TASK on r2SCAN geometries gives diamond (Fd-3m) with 0.781% of the C atoms replaced by Sb (1.4×10²¹ cm⁻³) (periodic charge-neutral doping, pristine r2SCAN lattice constants, SOC not included) (remark: the same calculation in HSE06 missed its lab check) a Fermi level relative to the valence band maximum of 4.405 eV, a m*$_{e}$,opt of 0.391 m_0 and a bare plasma frequency ω$_{p}$ of 2.21 eV.
TASK on r2SCAN geometries gives AlAs:Te (F-43m, N_Te = 3.4×10²⁰ cm⁻³, 1.56% of As sites) (periodic charge-neutral doping, pristine r2SCAN lattice constants, SOC not included) (remark: the same calculation in HSE06 missed its lab check) a Fermi level relative to the valence band maximum of 2.643 eV, a m*$_{e}$,opt of 0.358 m_0 and a bare plasma frequency ω$_{p}$ of 1.15 eV.
TASK on r2SCAN geometries predicts that heavily silicon-doped AlP (F-43m, 1.5×10²¹ dopant atoms/cm³ on 6.25% of the aluminum sites) (periodic charge-neutral doping, pristine r2SCAN lattice constants, SOC not included) (remark: the same calculation in HSE06 missed its lab check) has a Fermi level relative to the valence band maximum of 2.889 eV, a m*$_{e}$,opt of 0.470 m_0 and a bare plasma frequency ω$_{p}$ of 2.11 eV.
TASK on r2SCAN geometries predicts that ZnTe (F-43m) with Cl on 1.56% of the Te sites (2.8×10²⁰ cm⁻³) (periodic array of neutral dopants, at the undoped r2SCAN+rVV10 lattice, no spin-orbit coupling) (remark: the same calculation in HSE06 missed its lab check; the Fermi level is uncertain; the sampled k-points may miss some valleys) has a Fermi level relative to the valence band maximum of 2.999 eV and an increase in the optical gap ΔE$_{g}$,opt of 0.418 eV.